{"formula": "CFO on the (111) surface of platinum", "xc": "r²SCAN+rVV10//rev-vdW-DF2", "remark": "the same calculation in rev-vdW-DF2 missed its lab check", "formation energy with H2O(g), CH4(g), HF(g) and H2(g) as reference species [eV]": 1.85}
{"formula": "AlH2(N(CH3)3) adsorbed on Al-terminated D023-ZrAl3(110)", "xc": "optB88-vdW//rev-vdW-DF2", "remark": "the same calculation in rev-vdW-DF2 missed its lab check", "E_f (vs. Al(s), CH4(g), NH3(g), H2(g)) [eV]": 0.95}
{"formula": "amorphous oxide of Ga and Zn in the atomic ratio 2:1", "case": "O atom (bonded to 1 Ga and 2 Zn; 2.10 Å from the defect) at an O vacancy with one H 3.6 Å away (charge -1; as H on metal; the missing O was bonded to 2 Ga and 1 Zn; the metals nearest to the vacant site are Ga at 1.5 Å, Ga at 1.6 Å, Zn at 2.1 Å, Ga at 3.2 Å and Ga at 3.2 Å)", "xc": "r2SCAN meta-GGA", "remark": "such values missed their lab check; a learned potential made the glass; metals trap two of the electrons; includes a lasting rearrangement of the glass", "electric quadrupole coupling constant C_Q of the O-17 nucleus [MHz]": 4.32, "electric field gradient asymmetry parameter": 0.58}
{"formula": "interstitially incorporated O2 molecule in amorphous gallium-zinc oxide (Ga:Zn molar ratio of 5:1)", "case": "adjacent to a void, where the charge 0 state is a triplet O2 molecule with no metal bound to either O", "xc": "DD-PBE0", "remark": "a learned potential made the glass; not checked against measurements, and a related check on crystals missed; one site in one model", "effective Hubbard correlation energy U of the defect [eV]": -0.17}